DFT results

formula & symmetry & method & density of states within about 0.2 eV of the Fermi energy [states/eV per atom] & mean magnitude of the group velocity on the Fermi surface [10⁵ m/s] & polycrystalline shear modulus in the Voigt-Reuss-Hill approximation [GPa] & modulus of elasticity (Hill average) [GPa] & C11 [GPa] & C12 [GPa] \\
\hline
Sc2TeSe & P4/mmm & PBEsol & 0.673 & 5.655 & 34.51 & 90.31 & 124.9 & 89.89 \\